Calculations on cubic nickelous oxide (start: r²SCAN) with spin-polarised G0W0@r²SCAN (with r²SCAN+U's spin-orbit coupling added) yield a spin–orbit-corrected G₀W₀(r²SCAN) bandgap of 3.65 eV, a conduction band edge spin splitting (r2SCAN+G0W0 with SOC) of 0.00 eV and an energy of the lowest unoccupied d level above the conduction band minimum (G0W0 on r2SCAN, with SOC) of 0.24 eV.

Calculations on Ta2Fe4GaAl [P4/mmm] (temperature: 300) with Boltzmann equation in r²SCAN yield a r2SCAN direction-averaged lattice thermal conductivity κ<sub>L</sub> at 300 K of 24.3 W/(m·K), a r2SCAN BTE phonon thermal conductivity κ<sub>ph</sub> in the direction of poorest heat conduction at 300 K of 24.20 W/(m·K), a κ<sub>L</sub>,max/κ<sub>L</sub>,min at 300 K (r2SCAN, BTE) of 1.01, an average phonon linewidth-to-frequency ratio at 300 K from the Boltzmann transport equation with r2SCAN of 0.33 % and a relative coherence contribution to the lattice thermal conductivity at 300 K (BTE, r2SCAN) of 0.39 %.

With r2SCAN, we obtain for Ge<sub>2</sub>Po<sub>3</sub> [R-3m, No. 166] a volumetric mass density of 8.59 g/cc, an energy relative to the most stable decomposition products of 141 meV atom⁻¹, an E<sub>coh</sub> per atom of 2.73 eV atom⁻¹ and a DOS at the Fermi level of 0.60 per eV per atom.

Calculations on NiCuBe<sub>2</sub> intermetallic [Fm-3m, No. 225] (spin-orbit: if heavy) with r2SCAN yield a r2SCAN electron-phonon resistivity at 300 K in the lowest-resistivity direction, including any SOC correction of 5.26 μΩ cm, a resistivity anisotropy ρ<sub>max</sub>/ρ<sub>min</sub> (r2SCAN, with any spin-orbit correction) of 1.00, a phonon contribution to the resistivity at 77 K from Ziman's formula with the r2SCAN functional and any spin-orbit coupling (SOC) correction of 0.59 μΩ cm, a d ln ρ<sub>e</sub>-ph/dT at T = 300 K (r2SCAN, SOC-corrected where applicable) of 0.412 % per K, an electron transport relaxation time τ<sub>tr</sub> at 300 K (Drude model, r2SCAN, incl. any SOC correction) of 12.7 fs and a Drude plasma frequency from r2SCAN, SOC-corrected where applicable of 8.56 eV.

Calculations on orthorhombic beryllium silicon nitride (temperature: 300) with r2SCAN yield a largest principal value of the r2SCAN BTE lattice thermal conductivity tensor at 300 K of 147.90 W/(m·K), a κ<sub>L</sub> (avg., isotopically pure, 300 K, r2SCAN-BTE) of 150.00 W/(m·K), a τ<sub>4ph</sub>⁻¹/τ<sub>tot</sub>⁻¹ for heat-carrying modes (r2SCAN-BTE, T = 300 K) of 1.8 %, a κ-weighted median phonon MFP (r2SCAN, BTE, 300 K) of 198.4 nm, a BTE-calculated LTC along the a axis at 300 K using r2SCAN of 145.11 W/(m·K) and a phonon thermal conductivity along b at 300 K from r²SCAN Boltzmann transport calculations of 140.41 W/(m·K).

With Boltzmann equation in the hybrid HSE06, we obtain for Rh<sub>2</sub>WO<sub>6</sub> (rhodium tungsten oxide) [P-31m, No. 162] (temperature: 300) an average lattice thermal conductivity at 300 K from the Boltzmann transport equation (HSE06) of 32.85 W/(m·K), a lattice thermal conductivity along the least conductive direction at 300 K (BTE, HSE06) of 28.72 W/(m·K), a ratio of maximum to minimum directional lattice thermal conductivity at 300 K from the Boltzmann transport equation with HSE06 of 1.22, an average fractional linewidth Γ/ω at T = 300 K from the HSE06 phonon BTE of 0.90 % and a coherence fraction κ<sub>C</sub>/κ<sub>L</sub> at 300 K (HSE06, BTE) of 1.00 %.

With HSEsol, we obtain for ZrI<sub>2</sub> (zirconium(II) iodide) [P6<sub>3</sub>/mmc, No. 194] a computed E<sub>gap</sub> of 0.8 eV. Experimentally, ZrI2 (α (β-MoTe2 type), P21/m) has a band gap of 0.1 eV (approximate, electrical).

With r²SCAN+rVV10, we obtain for the (101) surface of alpha-krypton(II) fluoride a surface energy σ of 0.2 J/m2.